Calculated properties

Within GGA-PBEsol, C2HfN2V2Zr (C2/m) (remark: doubtful) is found to have an energy of formation of -1.01 eV/atom.